DFT-r2SCAN run on amorphous InGaZnO4 generated with a cooling rate of 270 K/ps, O atom (bonded to 2 In and 1 Zn; 2.13 Å from the defect) at an O vacancy (charge +2; the missing O was bonded to 1 In and 3 Zn; nearest metals Zn at 1.9 Å, Zn at 2.1 Å, In at 2.6 Å, Zn at 2.9 Å and Ga at 3.3 Å) (remark: such values missed their lab check; a learned potential made the glass; includes a lasting rearrangement of the glass) finished: oxygen-17 quadrupolar coupling C_Q = 5.84 MHz, asymmetry parameter of the nuclear quadrupole interaction = 0.41